r2SCAN+rVV10 run on amorphous SiO2 with 4.1 OH per nm², etch step (*O)3SiF + HCOOH(g) → (*O)2SiF(OCHO) + *OH (HCOOH breaking the Si-O back bond), at the Si that starts bonded to F at 1.59, O at 1.60, O at 1.61 and O at 1.63 Å, whose 1.63 Å bond breaks, 1.45 nm² cell (remark: one patch of a glass that a learned potential made; one site of one small amorphous model; the reference surface relaxed to a lower form; the surface is metastable, as it has a lower form; charges from the smooth valence density) finished: q_Bader(reacting Si) at the TS = 3.25 e, q_Bader(reacting H) at the TS = 0.68 e